{"formula": "OH-terminated α-cristobalite SiO2(101) with 4.9 single Si-OH groups per nm²", "case": "band of the Si-O stretch of OH bonded to Si and Y (one mode per cell) at the reacting site before the step Y-O-H* + HfCl4 → Y-O-HfCl3* + HCl (earlier: YCp3 binds at O-H and loses Cp as CpH, then H2O replaces the grafted group's Cp with OH, releasing CpH (twice)), 1.6 nm² cell", "xc": "DFT-PBEsol", "remark": "not checked against measurements; one OH had gained or lost an atom beforehand, which the equation doesn't show; rough, from few k-points", "infrared intensity (per cell, summed over both in-plane directions) [km/mol]": 61}